With RPBE//rev-vdW-DF2, we obtain for the reaction acac* + HI* → Hacac* + I* on Mo(110) (Hacac: acetylacetone (enol), acac: acetylacetonate) (remark: not checked against measurements) a reaction energy (each species adsorbed separately) of -1.11 eV.
With transition-state theory on r²SCAN+rVV10, we obtain for the reaction SiH2CH3* + H* → SiH2* + CH4(g) (elimination from an adsorbed fragment; the group's CH3 leaves with the other site's H) at two bonded surface atoms (Ge-SiH2CH3 and Ge-H) on otherwise H-covered Si(110) (1.25 nm² cell) (remark: not checked against measurements) a log10 of the rate constant of crossing the barrier in s⁻¹ (from the start of the path, 400 °C) of -5.3, a log10 of the rate constant of crossing the barrier in s⁻¹ (from the start of the path, 600 °C) of -1.0, a log10 of the rate constant of crossing the barrier in s⁻¹ (from the start of the path, 800 °C) of 1.8 and a log10 of the rate constant of crossing the barrier in s⁻¹ (from the start of the path, 1000 °C) of 3.6.
With r2SCAN, we obtain for wurtzite AlN with Ca on 16.7% of the cation sites and Ge on 16.7% of the cation sites (stress-free, one quasi-random Al32Ca8Ge8N48 cell, single domain) (remark: the same calculation in r2SCAN+rVV10 missed its lab check) a piezoelectric constant d33 of 5.4 pm/V, a piezoelectric constant d31 of -2.5 pm/V, a piezoelectric constant d15 of -3.9 pm/V and a piezoelectric constant d33,f of a clamped film (along c) of 3.72 pm/V.
Calculations on adsorbed SiH<sub>4</sub> on clean IrO<sub>2</sub>(110) (not dissociated, surface concentration 0.83E14 cm-2) with r²SCAN+rVV10 (remark: the thin slab distorts; at best metastable, as a reacted form is lower in r2SCAN+rVV10) yield a deformation energy of the surface of 0.34 eV, a deformation energy of the adsorbate of 0.91 eV, an interaction energy of the deformed adsorbate and surface of -2.89 eV, a nonlocal dispersion term of the adsorption energy of -0.27 eV, a zero-point energy change on adsorption of 0.10 eV and a highest harmonic wavenumber of the adsorbate of 2289 cm-1.
With r2SCAN, we obtain for La2O3 in P-3m1 (A-type structure, in tension along [10-10], other stresses relaxed) a distance between the La-O neighbours that the load stretches most (at 12.5% tensile strain) of 3.307 Å, a distance between the La-O neighbours that the load stretches most (at 15% tensile strain) of 3.421 Å, a distance between the La-O neighbours that the load stretches most (at 17.5% tensile strain) of 3.528 Å, a distance between the La-O neighbours that the load stretches most (at 20% tensile strain) of 3.616 Å, a distance between the La-O neighbours that the load stretches most (at 22.5% tensile strain) of 3.675 Å and a distance between the La-O neighbours that the load stretches most (at 24% tensile strain) of 3.685 Å.
With r2SCAN, we obtain for B on Y's site in YAG (Y3Al5O12) in Ia-3d a unpaired electrons (charge +1) of 1, a unpaired electrons (charge 0) of 0.0, a unpaired electrons (charge -1) of 1, a unpaired electrons (charge -2) of 0.0 and a local moment on the B atom (charge -1, in its PAW sphere) of 0.42 μB.
Calculations on oxygen vacancy in amorphous indium–zinc oxide (In:Zn atomic ratio 1:2) (156-atom supercell, sample 5) with HSE06 (relaxed in HSE06) (remark: a learned potential made the glass; not checked against measurements; the highest saddle's energy is only estimated) yield a long-range migration barrier from the deepest site (charge +2) of 1.12 eV.
Calculations on interstitial chlorine in low-density amorphous InGaZnO<sub>4</sub> (5.53 g/cm³) (E<sub>F</sub> = E<sub>CBM</sub>, with respect to ½Cl<sub>2</sub>, site geometry at charge -1: chloride ion, d(Cl–Zn) = 2.28 and 2.63 Å) with HSE06 (remark: a learned potential made the glass; not checked against measurements; one site in one model) yield a formation energy (charge -1) of -0.89 eV.
With DD-r²SCAN, we obtain for an Ag-on-Ga substitution in wurtzite GaN in #186 (N↑ − N↓ equivalent to 3 μB at q = +1 and 2 μB at q = 0) a mass-weighted displacement ΔQ between the charge states (+1/0) of 1.30 amu^½ Å and a largest displacement of an atom between the charge states (+1/0) of 0.07 Å.
With ωB97X-D3(BJ), we obtain for gaseous CoCl⁺ (quartet, cation of: cobalt monochloride) a Co-Cl distance of 2.043 Å.
With RPBE-D3//r²SCAN+rVV10, we obtain for AlHMe2 adsorbed on α-cristobalite SiO2(101) with 4.9 single silanols per nm² (not dissociated, surface concentration 0.61E14 cm-2) (remark: the same calculation in r2SCAN+rVV10 missed its lab check; counts from the monomer, though the vapour can be largely dimers) an adsorption energy (negative if bound) of -1.06 eV.
Calculations on the cleavage of the Ge–Ge bond in the Ge cluster model GeH<sub>2</sub>(OH)-GeH<sub>3</sub> by aqueous HF<sub>2</sub>⁻ (adduct-free direct pathway, 1 M etchant, 3 added explicit waters) with ωB97M-V/SMD//B3LYP-D4 (remark: this method missed its lab check) yield a Gibbs energy of the reactant complex relative to the separated reactants (25 °C) of 22.6 kJ/mol, a Gibbs energy of the intermediate relative to the separated reactants (with the bond broken and a new group on the center, 25 °C) of 116.5 kJ/mol, a Gibbs energy of the second transition state relative to the separated reactants (H transfer, 25 °C) of 122.3 kJ/mol and a Gibbs energy of the product complex relative to the separated reactants (25 °C) of -1.2 kJ/mol.
Calculations on SiBr2I adsorbed on Si/Ti-terminated C54-TiSi2(131) (axes a < b < c) with rev-vdW-DF2 (remark: some starts fell apart, so it may be short-lived) yield a net Bader charge on the adsorbate of -0.78 e, a work function change on adsorption (one adsorbate per 1.11 nm²) of 0.45 eV and a highest harmonic wavenumber of the adsorbate of 395 cm-1.
Calculations on the reaction CF3COOH → O2CCF3* + H* (opening one of the surface's Si-N bonds) on amorphous Si<sub>3</sub>N<sub>4</sub> surface with 4.3 NH<sub>2</sub> nm⁻² and 4.3 NH nm⁻² (cell footprint 1.16 nm²) with ωB97M-V//r²SCAN+rVV10 (remark: r2SCAN+rVV10 missed its lab check on barriers; its edge-sharing tetrahedra may be unusually reactive; one patch of a glass that a learned potential made; the slab has a lower form) yield an activation barrier (from the adsorbed state) of -0.01 eV, a transition-state energy (relative to the separated reactants) of -0.93 eV and a largest barrier from a minimum on the path itself of 0.37 eV.
Calculations on Ta(NH<sub>3</sub>)I<sub>2</sub>_ad on N-term. ε-TaN(10-11) with rev-vdW-DF2 (remark: this method missed its lab check; some starts fell apart, so it may be short-lived) yield a formation energy (against Ta(s), HI(g), NH3(g) and H2(g)) of -5.30 eV.
With ωB97M-V/SMD//B3LYP-D4 with no outer waters, we obtain for the aqueous conversion of [Sn(NH3)(H2O)5]²⁺ (distorted pentagonal pyramidal, singlet) to [Sn(NH3)(H2O)4]²⁺ (square pyramidal, singlet) (balanced by liquid water) (remark: not checked against measurements) a standard Gibbs energy change at 25 °C of -3.9 kJ/mol.
Calculations on an O atom (bonded to 2 Ga and 1 Zn at 1.89 to 2.03 Å) in In-Ga-Zn oxide (amorphous, 1:1:2 metal atomic ratio) (melt-quench model no. 5, without defects) with LAK on r²SCAN geometries (remark: such values missed their lab check; a learned potential made the glass) yield a quadrupole coupling C_Q of ¹⁷O of 4.56 MHz.
Calculations on a pair made of a C-on-O substitution and a Ti-on-Hf substitution in baddeleyite-type HfO<sub>2</sub> (charge +4, at a 3-fold site of O, C1 symmetry, local vibrational mode: the highest of 3, mainly a stretch of O-C) with r2SCAN (remark: its lab check passed, but had no case like this) yield a harmonic wavenumber of 1346 cm-1, a harmonic wavenumber (¹³C in place of ¹²C at the defect's C) of 1313 cm-1 and a harmonic wavenumber (¹⁸O in place of ¹⁶O at an O 1.29 Å from the defect's C) of 1319 cm-1.
With PBE0-D3(BJ)//ωB97X-D3(BJ), we obtain for gaseous SnMe(NMe2)3 (name: tris(dimethylamido)(methyl)tin) (remark: not checked against measurements) a vertical ionization energy of 7.08 eV, an adiabatic ionization energy of 6.82 eV, an adiabatic electron affinity of 0.10 eV and an anion vertical detachment energy of 1.47 eV.
With RPBE//rev-vdW-DF2, we obtain for CH<sub>3</sub>NH<sub>2</sub>(a) → CH<sub>2</sub>NH<sub>2</sub>(a) + H(a) on RhAl(110)-Al/Rh (remark: not checked against measurements) a reaction energy (each species adsorbed separately) of 0.40 eV.
Calculations on a Cu interstitial in Al2 Cu1 in #140 with r²SCAN + defect scattering theory (remark: not checked against measurements) yield a residual resistivity in the dilute limit (averaged over directions) of 4.01 μΩ cm per at.%, a residual resistivity in the dilute limit (along a) of 4.41 μΩ cm per at.% and a residual resistivity in the dilute limit (along c) of 3.21 μΩ cm per at.%.
Calculations on tricarbonyl(trimethylenemethane)ruthenium adsorbed on a full inhibitor layer of butanethiol (bound by BuSH + OH* → C4H9S* + H2O; 3.1 per nm²), less one molecule per cell, on amorphous Ta<sub>2</sub>O<sub>5</sub> surface with an OH density of 4.7 nm⁻² (cell footprint 1.27 nm²) with transition-state theory on rev-vdW-DF2//r²SCAN+rVV10 (remark: not checked against measurements; one patch of a glass that a learned potential made; the slab has a lower form; with estimated vibrations) yield a Arrhenius activation energy of molecular desorption (250 °C) of 0.78 eV, a log10 of the rate constant of molecular desorption in s⁻¹ (150 °C) of 8.2, a log10 of the rate constant of molecular desorption in s⁻¹ (250 °C) of 10.0 and a log10 of the rate constant of molecular desorption in s⁻¹ (350 °C) of 11.2.
Calculations on the aqueous oxidation of the Ge-H bond of GeH(GeH3)2-H (a cluster model of germanium) by peracetic acid with HF (3 extra waters included explicitly, relative to the preassociated etchant at 1 M, single-step oxidation path) with ωB97M-V/C-PCM//B3LYP-D4 (remark: this method missed its lab check; probably too high, as this functional overestimates saddles with a long O-O bond) yield a Gibbs energy of the transition state relative to the separated reactants (Ge-O forms, H-O forms, Ge-H breaks and O-O breaks, 25 °C) of 145.6 kJ/mol.
With r²SCAN+rVV10, we obtain for a tetragonal P4mm PbTiO<sub>3</sub>(001) ferroelectric capacitor with Pt(001) electrodes under short-circuit boundary conditions (17 cation planes thick, ending in TiO2, fcc Pt strained to fit the film, abrupt single-domain model, at the interface that the polarization points toward) (remark: not checked against measurements) an areal density of contacts from the film's Ti to the electrode's Pt of 26.6 per nm², a shortest length of contacts from the film's Ti to the electrode's Pt of 2.82 Å and a mean length of contacts from the film's Ti to the electrode's Pt of 2.82 Å.
Calculations on fcc Cu Σ5(310)[001] STGB (Pb on a host site at the boundary) (GB doped with 1 Pb per 0.20 nm², tension along z (GB normal) at 0 K, ε<sub>xx</sub> = ε<sub>yy</sub> = 0, 40-site bicrystal, min. width 3.6 Å, inter-GB distance 12 Å, ε<sub>zz</sub> referred to the undoped bicrystal length, σ<sub>zz</sub> > 0 for tension) with PBEsol yield a normal stress (at 0% strain) of -7.2 GPa, a normal stress (at 3% strain) of -1.4 GPa, a normal stress (at 6% strain) of 3.5 GPa, a normal stress (at 9% strain) of 7.3 GPa, a normal stress (at 12% strain) of 10.0 GPa and a normal stress (at 15% strain) of 11.9 GPa.
With r²SCAN-D4//ωB97X-D3(BJ), we obtain for the Fe(CO)<sub>2</sub>(NO)⁺ + NO⁻ channel in the electron-impact ion-pair dissociation of gas-phase Fe(CO)<sub>2</sub>(NO)<sub>2</sub> (remark: not checked against measurements) a thermochemical threshold energy at 0 K of 9.95 eV.
With r²SCAN+rVV10, we obtain for Pt on free-standing pristine 1L h-BN under +6% biaxial strain (tensile) (relaxed adsorption geometry) (remark: this method missed its lab check) a distance from the sheet's mid-plane of 1.91 Å.
With PBE0-D3(BJ)/SMD//B3LYP-D4, we obtain for the aqueous cleavage of the Si-H bond of Si(SiH3)2(OH)-H (a cluster model of silicon) by water (3 further explicit waters, in pure water, associative path) (remark: this method missed its lab check; the change with temperature is unreliable) a log10 of the Eyring rate per bond in s⁻¹ (80 °C, in pure water) of -1.9 and a log10 of the Eyring rate per bond in s⁻¹ (160 °C, in pure water) of -0.8.
Calculations on an ordered monolayer of the phosphonic acid C11H25O3P (R-PO(OH)2 → RPO3H* + ½ H2, R = undecyl) on bare (0001)-oriented cobalt surface with r²SCAN+rVV10 on rev-vdW-DF2 geometries (remark: not checked against measurements; a small difference, which magnifies errors) yield a reaction energy per added molecule (on going from 3.17 to 3.81 per nm², negative if favourable) of -3.3 eV and a reaction energy per added molecule (on going from 3.81 to 4.76 per nm², negative if favourable) of -2.7 eV.
With HSE06 on r²SCAN+rVV10 geometries, we obtain for 2H-phase MoSe<sub>2</sub> (P63/mmc) with 2.08% As-for-Se substitution (dopant concentration 6.7×10²⁰ cm⁻³) (layered bulk, neutral dopants in a periodic supercell, undoped r2SCAN+rVV10 lattice parameters, without SOC) (remark: this method missed its lab check) a computed change in the band gap (undoped host with as many holes in jellium) of -0.033 eV.
Calculations on the second transition state in the aqueous cleavage of the Si-Si bond of Si(SiH3)F2-SiH3 (a cluster model of silicon) by water (3 further explicit waters, in pure water, associative path; at this point: Si-Si breaks) with ωB97M-V/SMD//B3LYP-D4 yield a Si-Si Wiberg bond order (bond to the leaving group) of 0.13, an intrinsic atomic orbital charge on the central Si of 1.58 e and an intrinsic atomic orbital charge on the leaving Si of -0.27 e.
Calculations on the ligand transfer F* + Hacac → acac* + HF, which hands acac to a top Al atom (originally bonded to 2 O and 2 F) on amorphous Al2O3 with 7.2 F per nm² (1.11 nm² cell) with transition-state theory on r²SCAN+rVV10 (remark: this method missed its lab check on barriers; a higher saddle may lie on the way; one patch of a glass that a learned potential made; the barrier may be largely the molecule's release from another site; the surface is metastable, as it has a lower form) yield a log10 of the rate of crossing the barrier in s⁻¹ (from the gas at 1 Torr, per free site, 350 °C) of 3.1, a log10 of the rate constant of crossing the barrier in s⁻¹ (from the adsorbed state, 150 °C) of -1.3, a log10 of the rate constant of crossing the barrier in s⁻¹ (from the adsorbed state, 250 °C) of 1.3 and a log10 of the rate constant of crossing the barrier in s⁻¹ (from the adsorbed state, 350 °C) of 3.1.